* ZnGaInO4 (space group P2/m), vacant Zn site paired with Ga-site Al (Va_Zn–Al_Ga), Ga and Zn ordered in rows, charge -1, spin 1/2, about C1 symmetry, nucleus: O with 2 Ga at 1.87 to 2.15 Å and 2 Zn at 2.00 to 2.03 Å, 2.54 Å from the atom with the most spin: r2SCAN on HSE06 geometries (remark: this charge is never the stable one; in a test radical the isotropic part was over 25% off the all-electron value) isotropic ¹⁷O hyperfine coupling a -10.4 MHz, axial ¹⁷O hyperfine coupling b (A∥ = a + 2b) -14.2 MHz
* amorphous SiO2 with 4.1 OH/nm², reaction O-[C5H15N2Si]* + HfCl4 → O-HfCl3* + [C5H15N2Si]Cl at a full inhibitor layer of tris(dimethylamino)(methyl)silane (bound by SiMe(NMe2)3 + H* → SiC5H15N2* + C2H7N; 1.4 per nm²), less one molecule per cell,, in-plane cell area 1.45 nm², pressure of the gas 10 Pa: transition-state theory on HSE06-D3(BJ)//r2SCAN+rVV10 (remark: not checked against measurements; one patch of a glass that a learned potential made; the slab has a lower form; with estimated vibrations) log10 of the rate constant of the reaction from the adsorbed state in s⁻¹ (250 °C) -5.8